{"compound": "Si(111) with a full layer of H, one on each top Si atom", "system": "etch step (*Si)SiCl3 + HF(g) → *SiH + SiCl3F(g) (HF breaking the last Si-Si back bond), 1.15 nm² cell", "method": "r2SCAN+rVV10", "zero-point correction to the activation barrier (from the adsorbed state) [eV]": -0.13, "zero-point correction to the transition-state energy (relative to the separated reactants) [eV]": -0.09, "zero-point correction to the adsorption energy before reaction [eV]": 0.05, "zero-point correction to the reaction energy (from the separated reactants to the separated products) [eV]": 0.01}